- wurtzite AlN with B on 16.7% of the cation sites, (0001) film at -1% biaxial strain, one quasi-random Al40B8N48 cell, single domain: DFT-LDA (remark: not checked against measurements; functionals disagree widely) piezoelectric coefficient e33 1.16 C/m²
- low-density a-InGaZnO4 model with ρ = 5.53 g·cm⁻³, O atom (bonded to 3 Ga; 2.99 Å from the defect) at interstitial H (charge -1; as H on metal; nearest metals Zn at 1.6 Å, Ga at 2.0 Å, Zn at 3.0 Å, Zn at 3.1 Å and In at 3.2 Å): r²SCAN (remark: such values missed their lab check; a learned potential made the glass; usually not the lowest form at this charge) ¹⁷O QCC (C_Q) 5.79 MHz, η_Q 0.24